According to GGA-PBEsol, the (100) surface of Li2TlMnBr6 (space group P-1) (5.2 Å film) (remark: doubtful: the cells may differ in a second way, such as a distortion that only some of them made, so their differences needn't come from the stated change) has a theoretical band gap Eg of 0.00 eV.
At the HSEsol level, an ultrathin sheet of SnGeSb4Te8 (space group No. 6) (1 layer thick) shows a theoretical Eg^dir of 0.541 eV.
At the r²SCAN level, neutral antisite Cu on the Pd sublattice (Cu_Pd) (8-fold site) in Cu2AgPd3 (space group No. 123) (simulation box of 24 atoms) shows an average nearest-neighbor outward relaxation at the defect site of -0.060 Å and a maximum host-atom displacement Δr_max of 0.060 Å.
At the GGA-PBEsol level, a Zr-on-In substitution (Zr_In) in phi-In2Ag (space group No. 140) (on 1 of 16 sublattice sites) shows an energy of substitution of 0.06 eV.
According to PET-OMat-S (machine-learned potential), Cu3Ti2Si (space group No. 194) has a VRH shear modulus G of 76.10 GPa, a VRH Young's modulus of 192.7 GPa, an elastic tensor component C11 of 239.6 GPa, an elastic tensor component C12 of 83.30 GPa, an elastic tensor component C13 of 85.94 GPa and an elastic tensor component C33 of 245.0 GPa.
According to HSE, the (101) surface of Ti5GaSb2 (space group I4/mcm) (6.9 Å film) has a work function Φ of 3.72 eV.
At the PET-MAD-S 1.6 (machine-learned potential) level, Sn substituting for Al in Hf3Rh2CuGaAl2 (space group Cm) (1 in 6) shows an energy of substitution of 0.49 eV.
According to DFT-LDA, GaCoMnNb(110) surface (space group No. 216) (film 10.4 angstroms in thickness) has a net spin moment of 0.34 μB/atom.
According to DFT-LDA, a neutral Ge vacancy (V_Ge) in AlCo2Ge (space group No. 123) (simulation box of 32 atoms) has an average DOS within approximately ±0.4 eV of the Fermi level of 0.533 states/eV per atom.
According to SevenNet-l3i5 (machine-learned potential), Ni8PtV2 (space group No. 12) has a ΔHf of -0.25 eV atom⁻¹.
According to GGA-PBEsol, BaSiF6(11-20) surface (space group No. 166) (film 14.4 angstroms in thickness) has an ionisation energy of 8.78 eV.
According to SCAN+rVV10, a Zn-on-In substitution (Zn_In) in GaInSeTe (space group No. 186) (on 1 of 8 sublattice sites) (remark: doubtful: the moment doesn't fit the electron count, so bands are partly filled on this k-mesh) has a net μ_spin per cell of 0.555 μ_B and a highest spin magnetic moment among all atomic sites of 0.032 μ_B.